First-principles data

With r²SCAN, we obtain for CoTe2 (P-3m1) an unscreened plasma frequency ω_p from the r²SCAN functional of 4.43 eV, a r2SCAN resistivity of a square wire of width 8 nm at 300 K of 36.5 μΩ-cm, a r2SCAN electron-phonon resistivity at 77 K in the Ziman approximation of 4.87 μΩ-cm, a phonon-limited temperature coefficient of resistivity α (r2SCAN, 300 K) of 0.35 % per K, an electron transport lifetime τ_tr at 300 K (Drude model, r2SCAN) of 9.4 fs and a resistivity anisotropy ρ_max/ρ_min of 2.42.
Calculations on γ-Nb4N3 with r²SCAN yield an unscreened plasma frequency ω_p from the r²SCAN functional of 5.51 eV, a r2SCAN resistivity of a square wire of width 8 nm at 300 K of 45.8 μΩ-cm, a r2SCAN electron-phonon resistivity at 77 K in the Ziman approximation of 5.26 μΩ-cm, a phonon-limited temperature coefficient of resistivity α (r2SCAN, 300 K) of 0.38 % per K, an electron transport lifetime τ_tr at 300 K (Drude model, r2SCAN) of 4.5 fs and a resistivity anisotropy ρ_max/ρ_min of 1.30.